First-principles data

[r2SCAN] B6Dy4O15 (C2/c, #15): stiffness coefficient c46 = 27.7 GPa